Computed values

Task: estimate the r2SCAN with HSE06 band edges result for a tantalum vacancy defect (Vac_Ta) in TaLiO3 (space group Pnma) (in the growth regime where the defect forms most readily).
Answer: ΔE_f(q = +3) with the Fermi energy at the VBM 4.04 eV, ΔE_f(q = +2) with the Fermi energy at the VBM 3.77 eV, ΔE_f(q = 0) with the Fermi energy at the VBM 6.07 eV, ΔE_f(q = -1) with the Fermi energy at the VBM 7.65 eV, ΔE_f(q = -2) with the Fermi energy at the VBM 10.08 eV and ΔE_f(q = -3) with the Fermi energy at the VBM 11.54 eV

Q: What does r2SCAN + spin-orbit coupling give for VBeK2Se4 (space group Fddd)?
A: The orbital moment μ_L of Se for spins parallel to the c axis is 0.004 Bohr magnetons.